{"compound": "LiCrBr4", "system": "neutral Cr-on-Li antisite in a sheet, 36-atom cell", "method": "r2SCAN", "net μ_spin per cell [Bohr magnetons]": 23, "largest atomic spin magnetic moment [Bohr magnetons]": 3.687}